Computed values

gaseous Ag(Me-amd), name: (N,N'-dimethylacetamidinato)silver by ωB97M-V//ωB97X-D3(BJ) => Ag 5s share of the extra electron's orbital in the rearranged anion 78 %, N 2p share of the extra electron's orbital in the rearranged anion 5 %, share of the extra electron's orbital in the rearranged anion that lies outside the free atoms' occupied shells 12 %, root-mean-square radius of the extra electron's orbital in the rearranged anion 2.3 Å